DFT results

## amorphous Si36N22C28H54 (SiCN:H, [H] = 39 at.%), reaction Si-CH3 + H2O → Si-OH + CH4 of one molecule with one Si-CH3 bond, at one 1.87 Å bond picked for a low transition state, with the attacked Si bonded to 2 N and 2 C, and the leaving C to 3 H and 1 Si at angles of 109°, 110° and 114° to the bond
PBE0-D3(BJ) on r²SCAN+rVV10 geometries results
remark: not checked against measurements; the glass is a bond-switching model
energy of the unreacted molecule adjacent to the bond vs. the isolated molecule and guest-free glass: -0.53 eV

## gas-phase reaction CH2C(OH)CHCO → CH2C(O)CHCO + H
RPBE//PBE0-D3(BJ) results
remark: not checked against measurements
reaction enthalpy at 298 K: 303.9 kJ/mol